Task: estimate the r2SCAN meta-GGA result for CaMoON2 [P1].
Answer: elastic constant (C45) 4.9 GPa, elastic constant (C46) -3.4 GPa and elastic constant (C56) -14.8 GPa

Q: What does r2SCAN meta-GGA give for Ca3Ni2Ge4 [C2/m]?
A: The permittivity at 633 nm (ε1) is 0.36 and the permittivity at 633 nm (ε2) is 13.

Q: What does r2SCAN meta-GGA give for YSc$_2$Cu [Pnma]?
A: The field gradient Vzz (Y) is -4.55 ×10²¹ V/m², the field gradient's asymmetry (Y) is 0.45, the field gradient Vzz (Sc) is 1.92 ×10²¹ V/m², the field gradient's asymmetry (Sc) is 0.43, the quadrupole coupling size (Sc) is 10.2 MHz and the highest NQR line (Sc) is 2.14 MHz.

Q: What does r2SCAN meta-GGA give for Hf$_6$VRh$_5$ [Pmmn]?
A: The formation energy is -0.75 eV per atom.

Q: What does r2SCAN meta-GGA give for La$_4$ZnAl [C2/m]?
A: The field gradient Vzz (Zn) is -2.19 ×10²¹ V/m², the field gradient's asymmetry (Zn) is 0.75, the quadrupole coupling size (Zn) is 6.47 MHz, the highest NQR line (Zn) is 1.78 MHz, the field gradient Vzz (Al) is 0.73 ×10²¹ V/m² and the field gradient's asymmetry (Al) is 0.14.

Task: estimate the r2SCAN meta-GGA result for CuNiGeS$_4$ [Imma].
Answer: volume 16.8 Å³ per atom

Task: estimate the r2SCAN meta-GGA result for Y3PtGa3Sn2 [P-62m].
Answer: shear modulus 26.8 GPa, Young's modulus 71.7 GPa, Poisson ratio 0.34, density 7.56 g/cm³, hydrostatic bulk modulus 73.7 GPa and universal anisotropy index 3.9

Task: estimate the r2SCAN+U+rVV10 result for Tl2VI4Br2 [C2/m].
Answer: site moments (V) 1.23 μB, site moments (I) -0.04 μB and site moments (Br) -0.08 μB